Simulation summary

Compound  Space group  Case  Theory  Remark  Result
the reaction Si3H8* → SiH3SiH2* + SiH3* on Si-terminated IrSi(011) (axes b < a < c) precovered with 8.9 Cl per nm²  -  1.57 nm² cell  rev-vdW-DF2  this method missed its lab check on clean surfaces' barriers; only an estimate, as no saddle converged  E$_{a}$ from the adsorbed reactant 2.72 eV; transition-state energy relative to the separately adsorbed products 4.91 eV; transition-state level on the energy profile, with the gas-phase reactant as zero 2.32 eV
amorphous In-Ga-Zn oxide (In:Ga:Zn = 1:4:1)  -  O atom (bonded to 2 Ga and 1 Zn; 2.54 Å from the defect) at an O vacancy holding two H (charge 0; as two H on metals; the missing O was bonded to 3 Ga and 1 Zn; nearest metals Ga at 1.7 Å, Ga at 2.0 Å, Ga at 2.4 Å, Zn at 2.7 Å and Ga at 3.5 Å)  HSE06 on r²SCAN geometries  such values missed their lab check; a learned potential made the glass  ¹⁷O QCC (C_Q) 5.88 MHz
alpha-Al2O3  R-3c  Tc on Al's site, charge +2, spin 1, about C1 symmetry, nucleus: O with 1 Tc at 1.87 Å and 3 Al at 1.91 to 2.11 Å, 1.87 Å from the atom with the most spin  DD-PBE0 on HSE06 geometries  -  ¹⁷O isotropic hyperfine coupling constant -1.53 MHz; anisotropic part b of the ¹⁷O hyperfine interaction (A∥ = a$_{iso}$ + 2b) -7.27 MHz; site spin magnetisation (Voronoi-cell integration) 0.077 electrons
SiO$_{2}$(101) (α-cristobalite, 4.9 single silanols/nm²)  -  band of the O-H stretch of OH bonded to La (one mode per cell) at the reacting site after the step La-O-H* + HfCl4 → La-O-HfCl3* + HCl (earlier: LaCp3 binds at O-H and loses Cp as CpH, then H2O replaces the grafted group's Cp with OH, releasing CpH (twice)), 1.6 nm² cell  rev-vdW-DF2  such values missed their lab check in r2SCAN+rVV10; the product may have lower forms  harmonic normal-mode frequency 3732 1/cm
clean Si$_{0.75}$Ge$_{0.25}$(001) (2 × 1)  -  band of the twist of SiH2 bonded to two Si (mixed with the wag of SiH2 bonded to two Si; one mode per cell) at the reacting site after the step Si2H6(g) → Si2H5* + H* (at the two atoms of one dimer (bare Si and bare Si)), 2.4 nm² cell  DFT (PBEsol)  not checked against measurements; the product may have lower forms  IR intensity per cell with the field normal to the surface 0.1 km/mol
Ge at the Σ3 (112)[1-10] symmetric tilt grain boundary in bcc W  -  one solute atom per 0.74 nm²  DFT (r2SCAN)  this method missed its lab check  E$_{seg}$ at the most favorable segregation site, relative to a substitutional site in bulk W (negative if bound) -0.51 eV
an N vacancy with added Cl near the interface of Si3N4 on Si(001)  -  0.1 Å into the Si from interface 1  hybrid DFT (HSE06)  one site in one model; one charge is only metastable; the defect moves or rebonds away from this site; includes a wider rearrangement of the stack; this method missed its lab check  E(+1/0) − E$_{V}$, with E$_{V}$ of Si -0.02 eV; E(0/-1) − E$_{V}$, with E$_{V}$ of Si 2.10 eV; E(0/-2) − E$_{V}$, with E$_{V}$ of Si 1.80 eV
the reaction Ni(tmeda)Cl2* → NiCl2* + tmeda* on Al-terminated Ni2Al3(10-11)  -  tmeda: tetramethylethylenediamine  optB88-vdW//rev-vdW-DF2  this method puts whole depositions too far uphill  ΔE of reaction with adsorbates at infinite separation -0.13 eV